Relaxed structures from a DFT study of these cases:
- a 2-atom Ti cluster on bare rutile TiO2(110)
- a single Ti adatom on bare rutile TiO2(110)
- a 3-atom Ti cluster on bare rutile TiO2(110)
- a 4-atom Ti cluster on bare rutile TiO2(110)
- a 5-atom Ti cluster on bare rutile TiO2(110)
- a 6-atom Ti cluster on bare rutile TiO2(110)

They can include metastable forms and reference structures, such as a clean host or a free molecule. Learned potentials proposed many of the starting structures, and made any amorphous part.

A slab (H12O78Ti41, net moment 7.5 μB), relaxed in r2SCAN+rVV10 with the first 54 atoms held:
131
Lattice="10.9719 0 0 3.3121 10.4601 0 0 0 28.6" pbc="T T F"
H 0.693 0.504 2
H 3.074 2.247 2
H 5.455 3.991 2
H 7.836 5.734 2
H 10.216 7.477 2
H 12.597 9.221 2
H 6.2 1.511 2.433
O 2.484 1.582 2.391
O 4.865 3.325 2.391
H 8.581 3.255 2.433
H 10.962 4.998 2.433
O 7.245 5.068 2.391
H 2.371 6.741 2.433
O 9.626 6.812 2.391
H 4.751 8.485 2.433
O 12.007 8.555 2.391
H 7.132 10.228 2.433
O 3.415 10.298 2.391
O 6.676 0.872 3.001
O 9.057 2.615 3.001
O 11.438 4.358 3.001
O 2.846 6.102 3.001
O 5.227 7.845 3.001
O 7.608 9.588 3.001
Ti 0 0 4.27
Ti 5.486 0 4.27
O 9.032 0.152 4.27
O 4.321 1.591 4.27
Ti 2.381 1.743 4.27
Ti 7.867 1.743 4.27
O 11.413 1.895 4.27
O 6.701 3.335 4.27
Ti 4.761 3.487 4.27
Ti 10.247 3.487 4.27
O 2.821 3.639 4.27
O 9.082 5.078 4.27
Ti 1.656 5.23 4.27
Ti 7.142 5.23 4.27
O 5.202 5.382 4.27
O 11.463 6.822 4.27
Ti 4.037 6.973 4.27
Ti 9.523 6.973 4.27
O 7.583 7.125 4.27
O 2.871 8.565 4.27
Ti 6.417 8.717 4.27
Ti 11.903 8.717 4.27
O 9.964 8.869 4.27
O 5.252 10.308 4.27
O 6.676 0.872 5.538
O 9.057 2.615 5.538
O 11.438 4.358 5.538
O 2.846 6.102 5.538
O 5.227 7.845 5.538
O 7.608 9.588 5.538
O 2.454 1.683 6.325
O 4.782 3.43 6.326
O 7.192 5.168 6.32
O 9.569 6.94 6.298
O 11.968 8.642 6.31
O 3.362 10.403 6.317
Ti 9.237 2.382 7.445
O 8.645 0.594 7.488
Ti 1.272 0.809 7.461
O 11.115 2.409 7.512
Ti 3.615 2.606 7.541
O 2.412 4.155 7.534
Ti 5.924 4.391 7.478
O 4.788 5.926 7.484
Ti 2.857 6.054 7.517
Ti 8.328 6.151 7.5
O 7.207 7.701 7.529
Ti 5.265 7.811 7.505
Ti 10.722 7.79 7.501
O 9.597 9.409 7.522
Ti 13.141 9.496 7.473
Ti 7.658 9.595 7.506
Ti 6.698 0.822 7.599
O 4.793 1.021 7.593
Ti 11.482 4.338 7.592
O 11.901 6.214 7.583
O 3.32 7.955 7.607
O 5.705 9.704 7.607
O 7.209 2.783 7.789
O 9.446 4.418 7.768
O 9.596 6.938 8.824
O 2.396 1.668 8.894
O 4.742 3.51 8.915
O 7.004 5.366 8.882
O 11.961 8.682 8.869
O 3.351 10.425 8.883
Ti 8.174 3.85 9.192
O 7.749 9.624 9.548
O 6.842 0.705 9.604
O 9.273 2.296 9.602
O 11.523 4.202 9.618
O 2.905 5.958 9.566
O 5.303 7.721 9.553
Ti 6.604 8.74 10.608
Ti 2.436 1.555 10.692
O 6.784 3.381 10.728
O 9.04 4.909 10.706
Ti 3.969 6.913 10.671
Ti 9.776 6.952 10.718
Ti 12.003 8.581 10.672
Ti 3.476 10.336 10.677
Ti 4.72 3.3 10.755
O 7.811 7.207 10.757
Ti 8.071 1.318 10.883
Ti 10.514 3.242 10.926
O 4.369 1.446 11.021
Ti 1.664 5.028 11.044
Ti 6.929 5.462 10.95
O 2.826 3.447 11.085
O 11.672 6.726 11.068
O 3.025 8.447 11.051
O 5.346 10.106 11.089
Ti 8.942 10.393 11.073
O 10.112 8.788 11.15
O 0.551 1.707 11.275
O 12.546 10.422 11.261
O 5.736 6.948 12.014
O 8.901 2.811 12.191
O 3.262 5.87 12.169
O 7.704 9.235 12.227
O 6.752 1.13 12.255
O 11.184 4.47 12.293
Ti 6.988 3.053 12.688
Ti 9.26 4.817 12.665
Ti 7.665 7.381 12.739
Ti 4.96 5.335 12.791
O 5.164 3.493 12.895

A slab (H12O78Ti41, net moment 3.7 μB), relaxed in PBEsol with the first 54 atoms held:
131
Lattice="10.9719 0 0 3.3121 10.4601 0 0 0 28.6" pbc="T T F"
H 0.693 0.504 2
H 3.074 2.247 2
H 5.455 3.991 2
H 7.836 5.734 2
H 10.216 7.477 2
H 12.597 9.221 2
H 6.2 1.511 2.433
O 2.484 1.582 2.391
O 4.865 3.325 2.391
H 8.581 3.255 2.433
H 10.962 4.998 2.433
O 7.245 5.068 2.391
H 2.371 6.741 2.433
O 9.626 6.812 2.391
H 4.751 8.485 2.433
O 12.007 8.555 2.391
H 7.132 10.228 2.433
O 3.415 10.298 2.391
O 6.676 0.872 3.001
O 9.057 2.615 3.001
O 11.438 4.358 3.001
O 2.846 6.102 3.001
O 5.227 7.845 3.001
O 7.608 9.588 3.001
Ti 0 0 4.27
Ti 5.486 0 4.27
O 9.032 0.152 4.27
O 4.321 1.591 4.27
Ti 2.381 1.743 4.27
Ti 7.867 1.743 4.27
O 11.413 1.895 4.27
O 6.701 3.335 4.27
Ti 4.761 3.487 4.27
Ti 10.247 3.487 4.27
O 2.821 3.639 4.27
O 9.082 5.078 4.27
Ti 1.656 5.23 4.27
Ti 7.142 5.23 4.27
O 5.202 5.382 4.27
O 11.463 6.822 4.27
Ti 4.037 6.973 4.27
Ti 9.523 6.973 4.27
O 7.583 7.125 4.27
O 2.871 8.565 4.27
Ti 6.417 8.717 4.27
Ti 11.903 8.717 4.27
O 9.964 8.869 4.27
O 5.252 10.308 4.27
O 6.676 0.872 5.538
O 9.057 2.615 5.538
O 11.438 4.358 5.538
O 2.846 6.102 5.538
O 5.227 7.845 5.538
O 7.608 9.588 5.538
O 2.393 1.741 6.326
O 4.769 3.494 6.327
O 7.153 5.225 6.322
O 9.567 6.966 6.303
O 11.927 8.687 6.305
O 3.328 10.434 6.308
Ti 1.157 0.817 7.495
Ti 6.687 0.863 7.51
O 4.736 1.026 7.548
O 11.01 2.438 7.538
Ti 3.572 2.591 7.47
Ti 11.433 4.322 7.48
Ti 5.992 4.364 7.459
O 9.51 4.505 7.538
Ti 2.864 6.088 7.517
Ti 8.425 6.14 7.498
O 7.193 7.684 7.526
Ti 5.273 7.846 7.469
Ti 13.079 9.549 7.519
O 5.68 9.739 7.543
O 8.631 0.714 7.578
Ti 9.063 2.608 7.56
O 7.123 2.775 7.565
O 2.42 4.182 7.591
O 4.816 5.938 7.6
O 11.905 6.228 7.625
Ti 10.745 7.841 7.574
O 3.313 7.971 7.614
O 9.562 9.432 7.574
Ti 7.627 9.587 7.567
O 9.507 6.95 8.846
O 11.929 8.715 8.807
O 2.414 1.739 8.894
O 4.782 3.467 8.891
O 7.156 5.223 8.891
O 3.356 10.454 8.859
O 6.607 0.927 9.549
O 5.421 7.916 9.541
O 9.066 2.681 9.596
O 11.333 4.211 9.557
O 7.578 9.613 9.602
O 2.916 6.006 9.658
Ti 12.548 5.006 10.586
Ti 4.268 6.957 10.59
Ti 0.127 0.115 10.726
Ti 2.442 1.781 10.677
Ti 7.836 1.803 10.735
Ti 4.764 3.472 10.67
Ti 7.13 5.145 10.661
Ti 11.956 8.693 10.722
O 9.979 8.853 10.734
Ti 5.439 0.057 10.792
O 9.087 0.168 10.774
O 11.604 6.747 10.83
Ti 9.533 6.918 10.794
O 2.936 8.467 10.839
Ti 6.385 8.784 10.975
O 11.5 1.942 11.075
O 6.689 3.314 11.118
Ti 10.161 3.444 11.074
O 2.852 3.663 11.092
O 5.208 5.348 11.085
O 5.322 10.362 11.128
O 4.356 1.601 11.153
O 9.019 5.037 11.157
O 7.532 7.036 11.234
O 6.961 0.529 12.199
O 9.163 2.298 12.246
O 11.421 4.663 12.192
O 5.025 7.918 12.237
O 7.935 9.361 12.318
Ti 8.89 0.433 12.676
Ti 3.19 8.267 12.726
Ti 10.013 8.997 12.68
Ti 11.519 6.501 12.792
Ti 8.038 7.618 13.015
O 2.239 6.861 13.389

A slab (H12O78Ti41, net moment 3.9 μB), relaxed in rev-vdW-DF2 with the first 54 atoms held:
131
Lattice="10.9719 0 0 3.3121 10.4601 0 0 0 28.6" pbc="T T F"
H 0.693 0.504 2
H 3.074 2.247 2
H 5.455 3.991 2
H 7.836 5.734 2
H 10.216 7.477 2
H 12.597 9.221 2
H 6.2 1.511 2.433
O 2.484 1.582 2.391
O 4.865 3.325 2.391
H 8.581 3.255 2.433
H 10.962 4.998 2.433
O 7.245 5.068 2.391
H 2.371 6.741 2.433
O 9.626 6.812 2.391
H 4.751 8.485 2.433
O 12.007 8.555 2.391
H 7.132 10.228 2.433
O 3.415 10.298 2.391
O 6.676 0.872 3.001
O 9.057 2.615 3.001
O 11.438 4.358 3.001
O 2.846 6.102 3.001
O 5.227 7.845 3.001
O 7.608 9.588 3.001
Ti 0 0 4.27
Ti 5.486 0 4.27
O 9.032 0.152 4.27
O 4.321 1.591 4.27
Ti 2.381 1.743 4.27
Ti 7.867 1.743 4.27
O 11.413 1.895 4.27
O 6.701 3.335 4.27
Ti 4.761 3.487 4.27
Ti 10.247 3.487 4.27
O 2.821 3.639 4.27
O 9.082 5.078 4.27
Ti 1.656 5.23 4.27
Ti 7.142 5.23 4.27
O 5.202 5.382 4.27
O 11.463 6.822 4.27
Ti 4.037 6.973 4.27
Ti 9.523 6.973 4.27
O 7.583 7.125 4.27
O 2.871 8.565 4.27
Ti 6.417 8.717 4.27
Ti 11.903 8.717 4.27
O 9.964 8.869 4.27
O 5.252 10.308 4.27
O 6.676 0.872 5.538
O 9.057 2.615 5.538
O 11.438 4.358 5.538
O 2.846 6.102 5.538
O 5.227 7.845 5.538
O 7.608 9.588 5.538
O 2.392 1.743 6.34
O 4.768 3.495 6.338
O 7.152 5.226 6.335
O 9.562 6.966 6.317
O 11.926 8.689 6.317
O 3.329 10.44 6.321
Ti 1.161 0.824 7.523
Ti 6.686 0.865 7.527
Ti 3.572 2.594 7.496
Ti 11.431 4.327 7.498
Ti 5.989 4.367 7.483
Ti 2.862 6.09 7.529
Ti 8.417 6.14 7.527
O 7.191 7.683 7.549
Ti 5.269 7.85 7.488
Ti 13.082 9.555 7.532
O 8.632 0.713 7.598
O 4.736 1.028 7.568
O 11.012 2.441 7.564
Ti 9.062 2.609 7.593
O 7.122 2.776 7.588
O 2.419 4.184 7.611
O 9.506 4.508 7.56
O 4.813 5.939 7.619
O 11.901 6.234 7.638
Ti 10.739 7.84 7.587
O 3.309 7.977 7.63
O 9.563 9.431 7.591
Ti 7.627 9.588 7.599
O 5.678 9.742 7.565
O 11.924 8.72 8.842
O 2.415 1.74 8.93
O 4.781 3.468 8.93
O 7.152 5.226 8.928
O 9.51 6.954 8.884
O 3.352 10.452 8.895
O 6.609 0.922 9.583
O 9.06 2.675 9.639
O 11.337 4.229 9.594
O 5.41 7.912 9.578
O 7.585 9.616 9.634
O 2.91 6.014 9.686
Ti 12.549 5.017 10.637
Ti 4.259 6.958 10.644
Ti 2.44 1.783 10.725
Ti 4.763 3.472 10.722
Ti 7.124 5.153 10.709
Ti 11.959 8.701 10.749
Ti 0.126 0.112 10.77
O 9.086 0.171 10.849
Ti 7.824 1.802 10.786
Ti 9.527 6.917 10.841
O 9.981 8.852 10.807
Ti 5.439 0.056 10.85
O 11.602 6.757 10.909
O 2.935 8.475 10.915
Ti 6.389 8.778 11.022
O 11.495 1.947 11.123
Ti 10.162 3.443 11.137
O 5.197 5.351 11.148
O 4.354 1.599 11.217
O 6.689 3.316 11.181
O 2.85 3.672 11.151
O 9.019 5.041 11.208
O 5.324 10.361 11.179
O 7.528 7.042 11.285
O 6.954 0.541 12.265
O 9.153 2.315 12.322
O 11.424 4.652 12.262
O 5.042 7.921 12.308
O 7.924 9.358 12.387
Ti 8.896 0.443 12.771
Ti 3.21 8.269 12.816
Ti 10.013 9.001 12.769
Ti 11.511 6.488 12.885
Ti 8.043 7.603 13.102
O 2.231 6.875 13.496

A slab (H12O78Ti41, net moment 0.1 μB), relaxed in PBEsol with the first 54 atoms held:
131
Lattice="10.9719 0 0 3.3121 10.4601 0 0 0 28.6" pbc="T T F"
H 0.693 0.504 2
H 3.074 2.247 2
H 5.455 3.991 2
H 7.836 5.734 2
H 10.216 7.477 2
H 12.597 9.221 2
H 6.2 1.511 2.433
O 2.484 1.582 2.391
O 4.865 3.325 2.391
H 8.581 3.255 2.433
H 10.962 4.998 2.433
O 7.245 5.068 2.391
H 2.371 6.741 2.433
O 9.626 6.812 2.391
H 4.751 8.485 2.433
O 12.007 8.555 2.391
H 7.132 10.228 2.433
O 3.415 10.298 2.391
O 6.676 0.872 3.001
O 9.057 2.615 3.001
O 11.438 4.358 3.001
O 2.846 6.102 3.001
O 5.227 7.845 3.001
O 7.608 9.588 3.001
Ti 0 0 4.27
Ti 5.486 0 4.27
O 9.032 0.152 4.27
O 4.321 1.591 4.27
Ti 2.381 1.743 4.27
Ti 7.867 1.743 4.27
O 11.413 1.895 4.27
O 6.701 3.335 4.27
Ti 4.761 3.487 4.27
Ti 10.247 3.487 4.27
O 2.821 3.639 4.27
O 9.082 5.078 4.27
Ti 1.656 5.23 4.27
Ti 7.142 5.23 4.27
O 5.202 5.382 4.27
O 11.463 6.822 4.27
Ti 4.037 6.973 4.27
Ti 9.523 6.973 4.27
O 7.583 7.125 4.27
O 2.871 8.565 4.27
Ti 6.417 8.717 4.27
Ti 11.903 8.717 4.27
O 9.964 8.869 4.27
O 5.252 10.308 4.27
O 6.676 0.872 5.538
O 9.057 2.615 5.538
O 11.438 4.358 5.538
O 2.846 6.102 5.538
O 5.227 7.845 5.538
O 7.608 9.588 5.538
O 2.4 1.723 6.31
O 4.786 3.467 6.322
O 7.167 5.215 6.312
O 9.58 7 6.305
O 11.915 8.711 6.344
O 14.27 10.43 6.317
Ti 1.162 0.822 7.424
Ti 8.439 6.153 7.44
Ti 6.673 0.857 7.496
O 11.017 2.445 7.519
Ti 3.572 2.598 7.473
Ti 9.095 2.62 7.495
O 2.426 4.179 7.528
Ti 11.45 4.346 7.546
Ti 5.998 4.364 7.45
O 9.518 4.519 7.523
Ti 2.859 6.088 7.492
O 7.196 7.685 7.528
Ti 5.255 7.831 7.528
Ti 7.607 9.57 7.532
O 5.667 9.732 7.549
O 8.622 0.727 7.626
O 4.735 1.024 7.554
O 7.127 2.771 7.604
O 4.812 5.928 7.551
O 11.895 6.24 7.594
O 3.312 7.985 7.613
O 9.55 9.434 7.596
Ti 13.033 9.521 7.581
Ti 10.772 7.862 7.676
O 0.041 0.023 8.866
O 2.386 1.733 8.861
O 4.757 3.473 8.873
O 7.136 5.22 8.87
O 9.51 6.939 8.852
O 11.931 8.719 8.898
O 9.185 2.758 9.529
O 2.873 5.989 9.528
O 6.58 0.873 9.581
O 11.446 4.278 9.578
O 5.359 7.808 9.572
O 7.524 9.583 9.59
Ti 7.882 1.894 10.456
Ti 2.353 1.7 10.644
Ti 4.743 3.434 10.646
Ti 7.101 5.187 10.634
Ti 4.152 6.869 10.601
Ti 0.073 0.041 10.652
Ti 1.666 5.064 10.729
Ti 9.428 6.857 10.748
Ti 8.622 10.451 10.734
O 8.996 0.24 10.867
O 11.472 6.801 10.867
O 2.958 8.521 10.899
O 9.929 8.856 10.89
O 6.666 3.301 10.991
O 8.992 5.031 11.031
O 7.546 7.026 11.05
O 4.306 1.596 11.068
O 11.443 1.89 11.093
Ti 10.239 3.457 11.097
O 2.85 3.592 11.058
O 5.188 5.299 11.062
Ti 6.37 8.652 11.112
Ti 11.942 8.745 11.056
O 5.269 10.305 11.07
O 9.043 2.466 12.167
O 11.348 4.568 12.18
O 2.559 6.168 12.241
O 5.091 7.888 12.244
O 7.766 9.398 12.198
O 6.594 0.482 12.468
Ti 8.386 0.709 12.644
Ti 3.192 7.842 12.693
Ti 11.558 6.504 12.767
Ti 9.666 9.007 12.787
Ti 12.03 8.778 13.877

A slab (H12O78Ti41, net moment 0.2 μB), relaxed in rev-vdW-DF2 with the first 54 atoms held:
131
Lattice="10.9719 0 0 3.3121 10.4601 0 0 0 28.6" pbc="T T F"
H 0.693 0.504 2
H 3.074 2.247 2
H 5.455 3.991 2
H 7.836 5.734 2
H 10.216 7.477 2
H 12.597 9.221 2
H 6.2 1.511 2.433
O 2.484 1.582 2.391
O 4.865 3.325 2.391
H 8.581 3.255 2.433
H 10.962 4.998 2.433
O 7.245 5.068 2.391
H 2.371 6.741 2.433
O 9.626 6.812 2.391
H 4.751 8.485 2.433
O 12.007 8.555 2.391
H 7.132 10.228 2.433
O 3.415 10.298 2.391
O 6.676 0.872 3.001
O 9.057 2.615 3.001
O 11.438 4.358 3.001
O 2.846 6.102 3.001
O 5.227 7.845 3.001
O 7.608 9.588 3.001
Ti 0 0 4.27
Ti 5.486 0 4.27
O 9.032 0.152 4.27
O 4.321 1.591 4.27
Ti 2.381 1.743 4.27
Ti 7.867 1.743 4.27
O 11.413 1.895 4.27
O 6.701 3.335 4.27
Ti 4.761 3.487 4.27
Ti 10.247 3.487 4.27
O 2.821 3.639 4.27
O 9.082 5.078 4.27
Ti 1.656 5.23 4.27
Ti 7.142 5.23 4.27
O 5.202 5.382 4.27
O 11.463 6.822 4.27
Ti 4.037 6.973 4.27
Ti 9.523 6.973 4.27
O 7.583 7.125 4.27
O 2.871 8.565 4.27
Ti 6.417 8.717 4.27
Ti 11.903 8.717 4.27
O 9.964 8.869 4.27
O 5.252 10.308 4.27
O 6.676 0.872 5.538
O 9.057 2.615 5.538
O 11.438 4.358 5.538
O 2.846 6.102 5.538
O 5.227 7.845 5.538
O 7.608 9.588 5.538
O 2.403 1.726 6.32
O 4.785 3.468 6.333
O 7.168 5.215 6.322
O 9.577 6.996 6.316
O 14.273 10.431 6.325
O 11.915 8.711 6.354
Ti 1.159 0.833 7.442
Ti 6.67 0.865 7.508
O 11.019 2.442 7.54
Ti 3.565 2.61 7.498
Ti 9.085 2.623 7.517
O 2.427 4.178 7.545
Ti 5.99 4.376 7.469
Ti 2.853 6.099 7.508
Ti 8.434 6.161 7.467
O 8.625 0.723 7.642
O 4.735 1.024 7.577
O 7.127 2.77 7.619
Ti 11.444 4.35 7.569
O 9.515 4.518 7.55
O 4.812 5.926 7.566
O 11.893 6.24 7.611
O 7.195 7.68 7.553
Ti 5.252 7.837 7.56
O 3.311 7.987 7.63
O 9.553 9.432 7.622
Ti 13.026 9.53 7.597
Ti 7.605 9.577 7.552
O 5.667 9.734 7.573
Ti 10.765 7.873 7.703
O 0.043 0.02 8.895
O 2.389 1.734 8.894
O 4.76 3.474 8.911
O 7.134 5.216 8.906
O 9.514 6.941 8.889
O 11.929 8.727 8.933
O 6.59 0.867 9.612
O 9.175 2.74 9.574
O 11.448 4.284 9.614
O 2.873 5.997 9.557
O 5.343 7.812 9.612
O 7.53 9.583 9.624
Ti 7.877 1.881 10.523
Ti 0.076 0.041 10.683
Ti 2.355 1.702 10.686
Ti 4.743 3.437 10.695
Ti 7.104 5.186 10.678
Ti 4.14 6.87 10.666
Ti 1.667 5.072 10.768
Ti 9.436 6.865 10.795
Ti 8.624 10.449 10.774
O 9.009 0.24 10.942
O 11.477 6.798 10.923
O 9.93 8.863 10.946
O 2.962 8.53 10.972
O 4.31 1.595 11.118
O 11.441 1.89 11.141
O 6.668 3.298 11.056
O 2.849 3.597 11.109
O 8.999 5.031 11.073
O 5.189 5.304 11.124
O 7.547 7.03 11.096
Ti 11.942 8.742 11.123
O 5.272 10.302 11.117
Ti 10.236 3.456 11.162
Ti 6.366 8.647 11.172
O 11.355 4.557 12.248
O 9.051 2.482 12.259
O 2.573 6.166 12.299
O 5.105 7.888 12.332
O 7.761 9.409 12.264
O 6.602 0.5 12.527
Ti 8.396 0.721 12.733
Ti 11.546 6.493 12.845
Ti 3.203 7.839 12.781
Ti 9.655 9.004 12.862
Ti 12.016 8.768 13.982

A slab (H12O78Ti42, net moment 8 μB), relaxed in r2SCAN+rVV10 with the first 54 atoms held:
132
Lattice="10.9719 0 0 3.3121 10.4601 0 0 0 28.6" pbc="T T F"
H 0.693 0.504 2
H 3.074 2.247 2
H 5.455 3.991 2
H 7.836 5.734 2
H 10.216 7.477 2
H 12.597 9.221 2
H 6.2 1.511 2.433
O 2.484 1.582 2.391
O 4.865 3.325 2.391
H 8.581 3.255 2.433
H 10.962 4.998 2.433
O 7.245 5.068 2.391
H 2.371 6.741 2.433
O 9.626 6.812 2.391
H 4.751 8.485 2.433
O 12.007 8.555 2.391
H 7.132 10.228 2.433
O 3.415 10.298 2.391
O 6.676 0.872 3.001
O 9.057 2.615 3.001
O 11.438 4.358 3.001
O 2.846 6.102 3.001
O 5.227 7.845 3.001
O 7.608 9.588 3.001
Ti 0 0 4.27
Ti 5.486 0 4.27
O 9.032 0.152 4.27
O 4.321 1.591 4.27
Ti 2.381 1.743 4.27
Ti 7.867 1.743 4.27
O 11.413 1.895 4.27
O 6.701 3.335 4.27
Ti 4.761 3.487 4.27
Ti 10.247 3.487 4.27
O 2.821 3.639 4.27
O 9.082 5.078 4.27
Ti 1.656 5.23 4.27
Ti 7.142 5.23 4.27
O 5.202 5.382 4.27
O 11.463 6.822 4.27
Ti 4.037 6.973 4.27
Ti 9.523 6.973 4.27
O 7.583 7.125 4.27
O 2.871 8.565 4.27
Ti 6.417 8.717 4.27
Ti 11.903 8.717 4.27
O 9.964 8.869 4.27
O 5.252 10.308 4.27
O 6.676 0.872 5.538
O 9.057 2.615 5.538
O 11.438 4.358 5.538
O 2.846 6.102 5.538
O 5.227 7.845 5.538
O 7.608 9.588 5.538
O 10.962 0.015 6.325
O 2.389 1.761 6.312
O 4.785 3.496 6.301
O 7.143 5.22 6.3
O 9.521 6.979 6.312
O 11.907 8.741 6.326
Ti 1.219 0.896 7.443
Ti 10.699 7.839 7.447
Ti 6.657 0.851 7.526
O 4.736 1.022 7.504
Ti 9.086 2.632 7.534
Ti 3.642 2.658 7.492
Ti 11.441 4.375 7.543
O 9.508 4.513 7.518
Ti 2.857 6.107 7.515
Ti 8.287 6.06 7.485
Ti 5.23 7.841 7.514
O 3.282 8.014 7.529
O 9.547 9.418 7.547
Ti 7.595 9.598 7.545
Ti 13.107 9.588 7.507
O 11.02 2.464 7.558
O 7.139 2.747 7.646
O 2.414 4.208 7.603
Ti 5.966 4.353 7.581
O 4.792 5.952 7.557
O 11.883 6.267 7.558
O 7.173 7.692 7.598
O 5.662 9.749 7.554
O 8.622 0.722 7.68
O 4.788 3.448 8.831
O 7.184 5.206 8.826
O 0.01 0.009 8.889
O 2.407 1.701 8.869
O 9.571 6.944 8.869
O 11.906 8.723 8.89
O 5.154 7.891 9.542
O 6.515 0.772 9.586
O 9.191 2.732 9.621
O 11.365 4.417 9.577
O 2.841 6.201 9.551
O 7.581 9.688 9.573
Ti 7.858 1.747 10.37
Ti 2.331 1.645 10.645
Ti 9.655 7.002 10.644
Ti 0.031 0.066 10.676
Ti 7.156 5.343 10.746
Ti 12.562 5.317 10.731
Ti 11.853 8.726 10.679
Ti 6.364 8.815 10.742
Ti 4.686 3.513 10.759
O 5.18 5.435 10.844
Ti 3.949 7.123 10.806
O 7.662 7.215 10.946
O 2.74 3.607 10.955
O 11.425 1.908 11.094
O 6.773 3.291 11.132
Ti 10.394 3.617 11.093
O 2.829 8.648 11.129
O 9.968 8.868 11.085
Ti 8.66 10.383 11.058
O 8.991 0.252 11.209
O 11.537 6.878 11.154
O 5.197 10.275 11.162
O 4.287 1.608 11.282
O 9.088 5.121 11.284
O 11.668 4.318 12.322
O 3.106 5.981 12.314
O 5.294 7.585 12.307
O 7.625 9.388 12.312
O 6.531 0.784 12.452
O 9.303 2.826 12.655
Ti 8.32 1.252 12.816
Ti 5.744 2.546 12.833
Ti 7.779 4.055 12.83
Ti 2.554 4.291 12.771
Ti 5.127 5.521 12.847
Ti 7.077 7.61 12.767

A slab (H12O78Ti42, net moment 4 μB), relaxed in r2SCAN+rVV10 with the first 54 atoms held:
132
Lattice="10.9719 0 0 3.3121 10.4601 0 0 0 28.6" pbc="T T F"
H 0.693 0.504 2
H 3.074 2.247 2
H 5.455 3.991 2
H 7.836 5.734 2
H 10.216 7.477 2
H 12.597 9.221 2
H 6.2 1.511 2.433
O 2.484 1.582 2.391
O 4.865 3.325 2.391
H 8.581 3.255 2.433
H 10.962 4.998 2.433
O 7.245 5.068 2.391
H 2.371 6.741 2.433
O 9.626 6.812 2.391
H 4.751 8.485 2.433
O 12.007 8.555 2.391
H 7.132 10.228 2.433
O 3.415 10.298 2.391
O 6.676 0.872 3.001
O 9.057 2.615 3.001
O 11.438 4.358 3.001
O 2.846 6.102 3.001
O 5.227 7.845 3.001
O 7.608 9.588 3.001
Ti 0 0 4.27
Ti 5.486 0 4.27
O 9.032 0.152 4.27
O 4.321 1.591 4.27
Ti 2.381 1.743 4.27
Ti 7.867 1.743 4.27
O 11.413 1.895 4.27
O 6.701 3.335 4.27
Ti 4.761 3.487 4.27
Ti 10.247 3.487 4.27
O 2.821 3.639 4.27
O 9.082 5.078 4.27
Ti 1.656 5.23 4.27
Ti 7.142 5.23 4.27
O 5.202 5.382 4.27
O 11.463 6.822 4.27
Ti 4.037 6.973 4.27
Ti 9.523 6.973 4.27
O 7.583 7.125 4.27
O 2.871 8.565 4.27
Ti 6.417 8.717 4.27
Ti 11.903 8.717 4.27
O 9.964 8.869 4.27
O 5.252 10.308 4.27
O 6.676 0.872 5.538
O 9.057 2.615 5.538
O 11.438 4.358 5.538
O 2.846 6.102 5.538
O 5.227 7.845 5.538
O 7.608 9.588 5.538
O 2.404 1.735 6.306
O 4.808 3.494 6.314
O 7.165 5.22 6.343
O 9.507 6.935 6.302
O 11.921 8.704 6.3
O 3.336 10.453 6.312
Ti 3.626 2.639 7.421
Ti 10.653 7.786 7.441
Ti 13.101 9.559 7.44
Ti 6.69 0.845 7.523
Ti 1.227 0.862 7.487
O 11.022 2.457 7.544
Ti 9.076 2.607 7.496
O 2.426 4.203 7.546
Ti 11.452 4.347 7.534
Ti 2.826 6.093 7.525
O 11.885 6.242 7.527
Ti 5.251 7.825 7.497
O 9.554 9.421 7.513
Ti 7.63 9.594 7.532
O 8.63 0.704 7.566
O 4.755 1.019 7.553
O 7.13 2.734 7.63
Ti 6.043 4.407 7.581
O 9.525 4.492 7.586
O 4.781 5.949 7.62
O 7.175 7.697 7.582
O 3.294 7.992 7.575
O 5.687 9.744 7.557
Ti 8.316 6.073 7.66
O 9.576 6.995 8.826
O 11.911 8.71 8.847
O 2.409 1.752 8.851
O 4.747 3.463 8.86
O 7.14 5.216 8.892
O 3.322 10.456 8.851
O 9.158 2.568 9.541
O 5.238 7.92 9.539
O 6.66 0.692 9.595
O 11.521 4.377 9.597
O 2.698 6.107 9.594
O 7.676 9.626 9.596
Ti 7.919 1.604 10.594
Ti 2.454 1.776 10.645
Ti 4.686 3.41 10.644
Ti 3.941 7.04 10.598
Ti 12.031 8.794 10.614
Ti 3.332 10.456 10.645
Ti 10.445 3.419 10.707
Ti 6.431 8.898 10.701
Ti 9.504 6.941 10.755
O 6.714 3.229 10.949
O 9.086 5.034 10.863
O 7.558 7.116 10.864
O 11.473 1.88 11.03
O 5.125 5.397 10.951
O 5.274 10.342 11.026
Ti 5.553 0.02 11.141
O 9.097 0.185 11.099
O 4.324 1.552 11.109
O 2.807 3.624 11.115
Ti 7.096 5.176 11.089
Ti 1.721 5.259 11.138
O 2.939 8.592 11.094
O 11.559 6.954 11.309
O 10.136 8.887 11.318
O 11.276 4.472 12.181
O 7.68 9.374 12.18
O 6.682 1.014 12.284
O 9.094 2.875 12.27
O 3.002 6.039 12.286
O 5.501 7.773 12.264
Ti 7.324 2.797 12.748
Ti 9.388 4.885 12.794
Ti 4.896 6.108 12.752
Ti 7.504 7.45 12.794
Ti 10.411 7.574 12.919
Ti 7.11 5.187 14.019
